Task: estimate the LDA result for a (0001) slab of omega-Hf (d_slab = 16.2 Å).
Answer: electronic density of states near the Fermi level (within about 0.2 eV) 0.769 states/eV per atom

Task: estimate the PBEsol result for AlAuGa (R-3m, rhombohedral).
Answer: electronic density of states near the Fermi level (within about 0.2 eV) 0.283 states/eV per atom

Q: What does r²SCAN give for a (10-10) slab of 211 MAX phase AlCNb2 (d_slab = 13.5 Å)?
A: The electronic density of states near the Fermi level (within about 0.2 eV) is 0.514 states/eV per atom.

Task: estimate the PBEsol result for FeS4Ti2 (C2/m, monoclinic).
Answer: electronic density of states near the Fermi level (within about 0.2 eV) 0.551 states/eV per atom

Task: estimate the PBE result for the (100) surface of RhCuAl4 (I422) (12.1 Å film) (remark: doubtful).
Answer: electronic density of states near the Fermi level (within about 0.2 eV) 0.450 states/eV per atom

Q: What does PBE give for a (001) slab of N3NbTi2 (Immm, orthorhombic) (d_slab = 13.6 Å)?
A: The electronic density of states near the Fermi level (within about 0.2 eV) is 0.418 states/eV per atom.

Task: estimate the r²SCAN result for the (10-10) surface of VMoN2 (P-3m1) (9.7 Å film).
Answer: electronic density of states near the Fermi level (within about 0.2 eV) 0.492 states/eV per atom

Q: What does r2SCAN+D3(BJ) give for a 2D form of ClY (R-3m, rhombohedral) (thickness of 2 layers)?
A: The electronic density of states near the Fermi level (within about 0.2 eV) is 1.805 states/eV per atom.